Computed values

Task: estimate the r²SCAN+rVV10 result for hexagonal AuSn(10-11) on monoclinic Ti8Se3(20-1).
Answer: work of separation 3.50 J/m², shortest distance across 2.68 Å and contact potential 0.96 eV

Q: What does r²SCAN+rVV10 give for NiAl(110) in contact with GaN(10−10) (remark: this method failed its lab check)?
A: The work of separation is 2.07 J/m², the work of adhesion (at most twice the metal's surface energy) is 2.07 J/m² and the contact angle is 88 degrees.

Task: estimate the r²SCAN+rVV10 result for rhombohedral Ti2O3(0001) on cubic PbS(111) (remark: this method failed a lab check: work of separation).
Answer: work of separation 1.53 J/m²

Q: What does r²SCAN+rVV10 give for tetragonal TiAl(110) on tetragonal Ba2SnO4(001) (remark: this method failed a lab check: work of separation)?
A: The work of separation is 1.31 J/m².

Q: What does r²SCAN+rVV10 give for Fm-3m Ir(110) on P-4m2 Ga2AsP(100) [zincblende (110)] (remark: this method failed a lab check: work of separation)?
A: The work of separation is 3.86 J/m².

Task: estimate the r²SCAN+rVV10 result for trigonal NiTe2(0001) on tetragonal AlGaAs2(112) [zincblende (110)] (remark: this method failed a lab check: work of separation).
Answer: work of separation 0.43 J/m²

Q: What does r²SCAN+rVV10 give for orthorhombic GeS(100) on monoclinic Ta2O5(100)?
A: The work of separation is 0.41 J/m², the shortest distance across is 2.31 Å and the interface dipole is -0.15 eV.

Q: What does r²SCAN+rVV10 give for Pt(001) in contact with Pd-terminated PdCoO2(0001)?
A: The work of separation is 4.49 J/m², the work of adhesion (at most twice the metal's surface energy) is 4.49 J/m², the contact angle is 37 degrees and the spacing is 2.22 Å.